Computed values

crystal & symmetry & system & method & calculated min. direct gap [eV] & experiment \\
\hline
C10H10Br6IN2P & C2/m & at 3 GPa & HSE06+D3 & 1.435 & - \\
Pb4SnSe2Te3 & I4mm & - & DFT-PBEsol & 0.330 & - \\
BaBiSbO6 & P312, No. 149 & - & DFT-HSE06 & 3.475 & - \\
cubic NaTaO3 & Pm-3m & - & SCAN+rVV10 & 3.492 & NaTaO3 (orthorhombic perovskite, Pnma): band gap 4.0 eV \\